Calculated properties

When tin silicide (Sn5Si6) [C2/c] (at a pressure of 2 GPa) is calculated with PBEsol, the lattice constant a is 8.962 Å, the lattice constant b is 8.624 Å, the lattice constant c is 11.93 Å, the density is 5.551 g/cm³, the mean distance to the nearest neighbour is 2.569 Å and the shortest distance from Sn to its first shell of neighbours is 2.718 Å. We ran r2SCAN on Ba3HfTi2O9 [Cmm2] and found that its computed smallest direct gap is 2.924 eV.